Calculated properties

crystal  symmetry  case  theory  remark  result
CaPd4Au8  C2/m  neutral Au vacancy (10-fold site), 26-atom cell  BLYP  -  electronic density of states near the Fermi level (within about 0.4 eV) 0.380 states/eV per atom
VMnIr₂  P4/mmm  Rh_Ir, 1 in 16  MACE-MPA-0 (machine-learned potential)  -  energy of substitution 0.2 eV
CaRhGeSi2  I4mm  neutral Ca vacancy, 25-atom cell, from the pure elements  PET-MAD-S 1.6 (machine-learned potential)  -  defect formation enthalpy ΔHf 3.4 eV
Li₂CdGeO₄  Pmn2₁  Ga_Ge, 1 in 4  DFT (r2SCAN)  -  total magnetic moment per cell 1 μB; maximum spin magnetic moment on a single atom 0.428 μB
Zr₂Te  C2/m  V_Te[0] (site 2 of 2), 36-atom cell, Zr-rich  r²SCAN+SOC  doubtful: it includes the strain energy of another functional's geometry  defect formation enthalpy ΔHf 1.5 eV
HfZrInAl  P4mm  -  DFT (r2SCAN)  -  electronic density of states near the Fermi level (within about 0.4 eV) 0.624 states/eV per atom
MnCoO₄  Imma  -  hybrid DFT (HSE06)  -  maximum spin magnetic moment on a single atom 3.012 μB
Sr₆Hf₆HO₁₇  I422  -  DFT (r2SCAN)  doubtful: the moment doesn't fit the electron count, so bands are partly filled on this k-mesh  maximum spin magnetic moment on a single atom 0.061 μB